{"formula": "MgMnO2", "sg": "C2/m", "xc": "BLYP", "net magnetic moment μ [Bohr magnetons per atom]": 0.00}
{"formula": "Co2Fe5Ni3", "sg": "P4/mmm", "xc": "DFT (LDA)", "net magnetic moment μ [Bohr magnetons per atom]": 1.35}
{"formula": "Fe2MnNi9", "sg": "P-3m1", "xc": "DFT (r2SCAN)", "net magnetic moment μ [Bohr magnetons per atom]": 1.34}
{"formula": "CoMn2Pd", "sg": "P4/mmm", "xc": "TPSS", "net magnetic moment μ [Bohr magnetons per atom]": 2.28}
{"formula": "FeNiSn2", "sg": "P6/mmm", "xc": "DFT (PBEsol)", "net magnetic moment μ [Bohr magnetons per atom]": 0.43}
{"formula": "CuCoNbO4", "sg": "P4122", "xc": "DFT (r2SCAN)", "net magnetic moment μ [Bohr magnetons per atom]": 0.21}
{"formula": "ordered Mo0.5W0.5Ru2Co", "sg": "P-6m2", "case": "ε_biax = +2% in the (0001) plane", "xc": "DFT (PBE)", "net magnetic moment μ [Bohr magnetons per atom]": 0.39}
{"formula": "manganese dibromide (MnBr2)", "sg": "C2/m", "xc": "HSEsol", "net magnetic moment μ [Bohr magnetons per atom]": 0.00}